[r²SCAN] La0.5Bi0.5VO4 (I4_1/amd), random substitutional alloy: average La–O nearest-neighbor distance = 2.50 Å, average Bi–O nearest-neighbor distance = 2.46 Å
[r²SCAN] Hf0.5Ta0.5C (Fm-3m), random substitutional alloy: average Hf–C nearest-neighbor distance = 2.29 Å, average Ta–C nearest-neighbor distance = 2.26 Å
[r²SCAN] AgIn0.5Rh0.5O2 (R-3m), random alloy: average In–O nearest-neighbor distance = 2.17 Å, average Rh–O nearest-neighbor distance = 2.06 Å
[r²SCAN] In0.5Dy0.5TaO4 (P2/c), random substitutional alloy: average In–O nearest-neighbor distance = 2.18 Å, average Dy–O nearest-neighbor distance = 2.28 Å
[r²SCAN] Lu1.75Gd0.25O3 (Ia-3), random substitutional alloy: average Lu–O nearest-neighbor distance = 2.24 Å, average Gd–O nearest-neighbor distance = 2.30 Å
[r²SCAN] Ga0.364Al0.636As (F-43m), random substitutional alloy: average Ga–As nearest-neighbor distance = 2.46 Å, average Al–As nearest-neighbor distance = 2.46 Å
[r²SCAN] SrSi0.125Ge0.875O3 (C2/c), random substitutional alloy: average Si–O nearest-neighbor distance = 1.64 Å, average Ge–O nearest-neighbor distance = 1.76 Å
[r2SCAN+U] Co0.5Mg0.5F2 (P4_2/mnm), random substitutional alloy: average Co–F nearest-neighbor distance = 2.04 Å, average Mg–F nearest-neighbor distance = 2.00 Å
[r²SCAN] Ni0.233Co0.767Al (Pm-3m), random substitutional alloy: average Ni–Al nearest-neighbor distance = 2.48 Å, average Co–Al nearest-neighbor distance = 2.46 Å
[r²SCAN] Cu0.75Ag0.25AlSe2 (I-42d), random substitutional alloy: average Cu–Se nearest-neighbor distance = 2.43 Å, average Ag–Se nearest-neighbor distance = 2.62 Å
[r²SCAN] Co21GaCrB6 (Fm-3m), random alloy: average Co–Ga nearest-neighbor distance = 2.38 Å, average Co–Cr nearest-neighbor distance = 2.35 Å
[r2SCAN+rVV10] Sc2Te2.688S0.312 (Fddd), random substitutional alloy: average Sc–Te nearest-neighbor distance = 2.91 Å, average Sc–S nearest-neighbor distance = 2.64 Å
[r²SCAN] B0.964Ga0.036As (F-43m), random substitutional alloy: average B–As nearest-neighbor distance = 2.08 Å, average Ga–As nearest-neighbor distance = 2.30 Å
[r2SCAN+rVV10] SiS1.5Se0.5 (Ibam), random substitutional alloy: average Si–S nearest-neighbor distance = 2.14 Å, average Si–Se nearest-neighbor distance = 2.27 Å
[r2SCAN+rVV10] Mg0.25Zn0.75Te (P6_3mc), random substitutional alloy: average Mg–Te nearest-neighbor distance = 2.76 Å, average Zn–Te nearest-neighbor distance = 2.64 Å
[r²SCAN] Cu2Mg0.5Mn0.5SiSe4 (Pmn2_1), random substitutional alloy: average Mg–Se nearest-neighbor distance = 2.59 Å, average Mn–Se nearest-neighbor distance = 2.55 Å
[r2SCAN+rVV10] Hf0.259Ti0.741Se2 (P-3m1), random alloy: average Hf–Se nearest-neighbor distance = 2.64 Å, average Ti–Se nearest-neighbor distance = 2.56 Å
[r2SCAN+rVV10] Cu2CdGeTe3Se (I-42m), random substitutional alloy: average Cu–Te nearest-neighbor distance = 2.55 Å, average Cu–Se nearest-neighbor distance = 2.41 Å, average Cd–Te nearest-neighbor distance = 2.82 Å, average Cd–Se nearest-neighbor distance = 2.68 Å, average Ge–Te nearest-neighbor distance = 2.62 Å, average Ge–Se nearest-neighbor distance = 2.44 Å
[r2SCAN+rVV10] In0.964La0.036P (F-43m), random substitutional alloy: average In–P nearest-neighbor distance = 2.55 Å, average La–P nearest-neighbor distance = 2.81 Å
[r2SCAN+rVV10] Ga0.244Al0.756Sb (F-43m), random substitutional alloy: average Ga–Sb nearest-neighbor distance = 2.65 Å, average Al–Sb nearest-neighbor distance = 2.66 Å
[r2SCAN+rVV10] Hg0.5Mn0.5Se (F-43m), random substitutional alloy: average Hg–Se nearest-neighbor distance = 2.66 Å, average Mn–Se nearest-neighbor distance = 2.52 Å
[r²SCAN] Cu0.75Ag0.25AlS2 (I-42d), random substitutional alloy: average Cu–S nearest-neighbor distance = 2.32 Å, average Ag–S nearest-neighbor distance = 2.51 Å
[r²SCAN] Cu2Hg0.75Co0.25GeS4 (I-42m), random substitutional alloy: average Hg–S nearest-neighbor distance = 2.56 Å, average Co–S nearest-neighbor distance = 2.31 Å
[r2SCAN+U] LaV0.5Pd0.5O3 (Pnma), random substitutional alloy: average V–O nearest-neighbor distance = 1.90 Å, average Pd–O nearest-neighbor distance = 2.06 Å